cubic F6 Re1 Sr1 (space group Fm3̄m) by DFT (LDA) -> net magnetization 0.4 Bohr magnetons per atom
monoclinic Co1 Cr2 Se4 (space group C2/m) by DFT (PBEsol) -> net magnetization 1.0 Bohr magnetons per atom